{"compound": "amorphous InGaZnO4 of low density (5.24 g/cm³)", "system": "In atom (bonded to 5 O; 3.25 Å from the defect) at an O vacancy holding two H (charge 0; as two H on metals; the missing O was bonded to 2 Ga and 2 Zn; nearest metals Ga at 1.8 Å, Zn at 2.1 Å, Ga at 2.7 Å, Zn at 2.7 Å and Zn at 3.6 Å)", "method": "LAK on r²SCAN geometries", "remark": "such values missed their lab check, which had only other elements; a learned potential made the glass; includes a lasting rearrangement of the glass", "quadrupole coupling constant C_Q of ¹¹⁵In [MHz]": -226}